Simulation summary

## La2ZrS5 in Pnma
Boltzmann equation in r2SCAN results
share of the lattice thermal conductivity that is tunnelling between modes at 300 K by the Boltzmann equation in r2SCAN: 12.97 %
ratio of the best direction's lattice thermal conductivity to the worst's at 300 K by the Boltzmann equation in r2SCAN: 1.58
lattice thermal conductivity in its worst direction at 300 K by the Boltzmann equation in r2SCAN: 1.70 W/(m K)
mean width of the phonons, as a share of their frequency, at 300 K by the Boltzmann equation in r2SCAN: 1.96 %
mean lattice thermal conductivity in r2SCAN at 300 K: 2.21 W/(m K)

## rhombohedral Ac6IrO12(21-31) surface in No. 148
r²SCAN results
surface energy: 0.7 J/m²

## Cu2ZnSiTe4 in I-4
MPB, on r2SCAN with the gap of HSE06 results
remark: the shortest wavelength that was tried
shortest wavelength at which a waveguide's dispersion is anomalous: 1085 nm

## orthorhombic nickel arsenate, gap: G0W0, wavelength: 248, period: 100, width: 30, height: 150
r2SCAN+U with the gap of VASP's G0W0@r2SCAN, with independent particles results
film's refractive index n at 248 nm: 2.56
film's extinction coefficient k at 248 nm: 0.33